We ran r2SCAN+rVV10 on the etch step (*O)SiF3 + CH3F(g) → *OCH3 + SiF4(g) (CH3F breaking the last Si-O back bond; once the site has reacted with 2 HF) on (101) surface of α-cristobalite SiO2 with 4.9 F/nm² (in-plane supercell area: 1.63 nm2) and found that its Bader charge of the reacting Si atom at the transition state is 3.40 e, its Bader charge of the reacting O atom at the transition state is -1.54 e, its Bader charge of the reacting C atom at the transition state is 0.14 e and its Bader charge of the reacting F atom at the transition state is -0.79 e.
We ran r2SCAN+rVV10 on the reaction Cl* + SiMe3* → SiMe3Cl (ligand's removal by a reducing agent's fragment; following SiMe3Cl → SiMe3* + Cl*; the grafted Si is bonded to three Mo of the surface) on uncovered Mo(110) surface (1.12 nm² simulation cell) and found that its Bader charge of the reacting Si atom at the transition state is 2.59 e and its Bader charge of the reacting Cl atom at the transition state is -0.71 e.
When the reaction Mo(CO)6 → MoC6O6(NH2)* (in which the surface's Si-N bond parts, with what it took from the surface in brackets) at a full inhibitor layer of CF3COOH (bound by CF3COOH + NH2* → C2O2F3* + NH3; 3.4 per nm²), less one molecule per cell, on amorphous Si3N4 with 4.3 NH2 and 4.3 NH per nm² (1.16 nm² cell) is calculated with r2SCAN+rVV10 (remark: one patch of a glass that a learned potential made; the slab has a lower form), the Bader charge of the reacting Si atom at the transition state is 3.17 e, the Bader charge of the reacting N atom at the transition state is -1.66 e, the Bader charge of the reacting C atom at the transition state is 0.92 e and the Bader charge of the reacting O atom at the transition state is -1.30 e.
When the reaction F* + SiF3* → SiF4 (ligand's removal by a reducing agent's fragment; following SiF4 → SiF3* + F*; the grafted Si is bonded to three Ru of the surface) on uncovered Ru(0001) surface (1.01 nm² simulation cell) is calculated with r2SCAN+rVV10, the Bader charge of the reacting Si atom at the transition state is 2.49 e.
We ran r2SCAN+rVV10 on the reaction SiMe2(nOct)(NMe2) → SiMe2(nOct)* + NMe2* (SiMe2(nOct)(NMe2) = (dimethylamino)dimethyl(octyl)silane) on bare Cu(111) slab (1.48 nm² periodic slab model) (remark: crowded by its periodic images) and found that its Bader charge of the reacting Si atom at the transition state is 2.33 e and its Bader charge of the reacting N atom at the transition state is -1.08 e.
When the reaction CH3* + H* → CH2* + H2(g) (elimination from an adsorbed fragment; the group's H leaves with the other site's H, and its C atom bonds to that site) at two neighbouring top atoms (Si-CH3 and Si-H) on 4H-SiC(0001) with all other surface sites terminated by H (computational cell spanning 0.98 nm^2) is calculated with r2SCAN+rVV10 (remark: charges from the smooth valence density), the Bader charge of the reacting Si atom at the transition state is 2.67 e and the Bader charge of the reacting C atom at the transition state is -1.04 e.
When the reaction O-[C3H9Si]* + MoO2Cl2 → O-MoOCl2(O[C3H9Si])* at a full inhibitor layer of (dimethylamino)trimethylsilane (bound by SiMe3(NMe2) + H* → SiC3H9* + C2H7N; 3.4 per nm²) on amorphous TiO2 with 4.1×10¹⁴ OH/cm² (1.46 nm² periodic slab model) is calculated with r2SCAN+rVV10 (remark: one patch of a glass that a learned potential made), the Bader charge of the reacting Si atom at the transition state is 3.00 e and the Bader charge of the reacting Mo atom at the transition state is 2.56 e.
When the reaction SiH2(NEt2)2 → SiH2(NEt2)* + NEt2* (SiH2(NEt2)2 = bis(diethylamino)silane) at a full inhibitor layer of (dimethylamino)trimethylsilane (bound by SiMe3(NMe2) → SiC5H14N* + ½ H2; 2.0 per nm²) on bare W(110) slab (1.48 nm² periodic slab model) is calculated with r2SCAN+rVV10 (remark: other bonds change too; the inhibitors move aside, over an unknown barrier), the Bader charge of the reacting Si atom at the transition state is 1.43 e and the Bader charge of the reacting N atom at the transition state is -1.17 e.
We ran r2SCAN+rVV10 on the reaction C3H9Si* + H2O → C3H10OSi + H* at a full inhibitor layer of (dimethylamino)trimethylsilane (bound by SiMe3(NMe2) + H* → SiC3H9* + C2H7N; 3.0 per nm²) on hydroxylated ZrO2(-111) in the monoclinic phase, with 4.5 bridging OH/nm² (1.33 nm² periodic slab model) and found that its Bader charge of the reacting Si atom at the transition state is 3.00 e and its Bader charge of the reacting H atom at the transition state is 0.59 e.
We ran r2SCAN+rVV10 on the reaction O-[C3H9Si]* + MoO2Cl2 → O-MoOCl2(O[C3H9Si])* at a full inhibitor layer of (dimethylamino)trimethylsilane (bound by SiMe3(NMe2) + H* → SiC3H9* + C2H7N; 2.7 per nm²) on amorphous Al2O3 with 7.2×10¹⁴ OH/cm² (1.11 nm² periodic slab model) (remark: one patch of a glass that a learned potential made; the slab has a lower form) and found that its Bader charge of the reacting Si atom at the transition state is 3.00 e and its Bader charge of the reacting Mo atom at the transition state is 2.58 e.